Calculated properties

Crystal, Symmetry, Case, Method, Remark, Result
orthorhombic Zr2O, "Pnnm, No. 58", no spin, r2SCAN, -, enthalpy of formation -1.96 eV/atom
trigonal manganese(IV) sulfate, "P-3, No. 147", -, r²SCAN+U+rVV10, the magnetic order is undecided, maximum local magnetic moment 2.67 μB; magnetisation μ0M 0.27 T; ferromagnetic stabilization energy relative to the lowest competing magnetic order 0.0 meV per magnetic atom
monoclinic tungsten diiodide dioxide, "C2/c, No. 15", -, r²SCAN+D4, -, atomic volume 24.8 Å³ per atom
orthorhombic MgAl2TiO6, "Pna21, No. 33", -, r2SCAN, -, density 3.78 g/cm^3; energy above the lowest-energy combination of other phases 41 meV/atom; energy of cohesion 6.30 eV/atom
monoclinic Tc(NH3)2O(OH)2, "C2, No. 5", -, r²SCAN+rVV10, -, maximum local magnetic moment 1.34 μB; magnetisation μ0M 0.00 T; ferromagnetic stabilization energy relative to the lowest competing magnetic order -347 meV per magnetic atom
trigonal Pt7Al3O6, "P-3m1, No. 164", -, r2SCAN, -, atomic volume 11.6 Å³ per atom
MgMoO, P4/nmm, -, r2SCAN, -, density 6.47 g/cm^3; energy above the lowest-energy combination of other phases 88 meV/atom; energy of cohesion 5.29 eV/atom; density of states at the Fermi level 0.26 per eV per atom
bridgmanite (MgSiO3), Pnma, -, derived from diffusion Monte Carlo on cohesion (with LDA's fixed nodes) and from the RPA on formation and cohesion (on r²SCAN's orbitals), -, RPA underestimation of the cohesive energy 0.26 eV/atom
monoclinic BaRh2SiS6, "C2, No. 5", -, "PET-OMat, harmonic, on a structure that the potential relaxed and DFT didn't", -, "minimum optical mode frequency at Γ from a machine-learning force field (MLFF, imaginary modes negative) 39 1/cm; ML-potential frequency of the top Gamma-point phonon excluding the LO shift 584 1/cm; MLIP-predicted frequency of the softest cell-doubling mode (negative for an unstable mode) 15 1/cm; largest imaginary phonon frequency from a machine-learning potential (given as negative, 0 if none) 0 1/cm; maximum phonon frequency (machine-learning potential) 596 1/cm; average vibrational frequency calculated with a machine-learned force field 232 1/cm"
monoclinic CoAlO3, "C2/m, No. 12", -, r²SCAN+U, -, rigidity modulus 105 GPa; Young's modulus 270 GPa
orthorhombic LiBa3RuNb4O15, "Pmc21, No. 26", (100) surface, r2SCAN, -, surface formation energy 1.01 J/m²
CuFeVO5, C2/c, -, r2SCAN, -, atomic volume 11.7 Å³ per atom
trigonal HfV4O6, "P-31m, No. 162", -, r²SCAN+U, -, density 6.66 g/cm^3; energy above the lowest-energy combination of other phases 74 meV/atom
CuGaO3, R-3m, -, r2SCAN, -, calculated lowest direct bandgap 0.95 eV
triclinic CsGa3Te8Cl12, "P1, No. 1", -, r²SCAN+rVV10, -, density 3.71 g/cm^3; energy above the lowest-energy combination of other phases 7 meV/atom; energy of cohesion 2.91 eV/atom
RuIrSe4, Pnma, -, r²SCAN+rVV10, -, total magnetic moment per atom 0.00 Bohr magnetons per atom
Hf4VC3As2, P-3m1, -, PBEsol, -, B0 197 GPa
trigonal BiAlRuTe5, "P-3m1, No. 164", -, r²SCAN+rVV10, the magnetic order is undecided, total magnetic moment per atom 0.01 Bohr magnetons per atom
hexagonal CaAg4O3, "P63/mmc, No. 194", -, r2SCAN, the magnetic order is undecided, total magnetic moment per atom 0.04 Bohr magnetons per atom
K2Na2VMo3O12, P4mm, -, r2SCAN, -, density 4.73 g/cm^3; energy of cohesion 5.24 eV/atom; density of states at the Fermi level 0.20 per eV per atom
hexagonal Nb5N6, "P63/mcm, No. 193", -, r2SCAN, -, enthalpy of formation -1.28 eV/atom
trigonal cobalt monocarbide, "P-3m1, No. 164", -, r²SCAN+rVV10, -, enthalpy of formation 0.18 eV/atom
tetragonal SrMg4O5, "I4, No. 79", -, r²SCAN+rVV10, -, calculated lowest direct bandgap 4.46 eV
Sr3MgAs6O18I2, P3, -, r²SCAN+rVV10, -, enthalpy of formation -1.90 eV/atom